Q: What does r2SCAN+rVV10 give for GaP (110)/B6As (10-11)?
A: The minimum interfacial distance is 1.94 angstrom and the interface dipole is -0.881 eV.

Q: What does r2SCAN+rVV10 give for Nb3B2 (111)/BaGeO3 (001)?
A: The minimum interfacial distance is 2.00 angstrom and the interface dipole is 1.52 eV.